Simulation summary

We ran PBE on CSn7 (P-43m) (-3% (001) biaxial strain) and found that its lowest optical phonon frequency at Γ (imaginary shown as negative) is 32.35 cm^-1.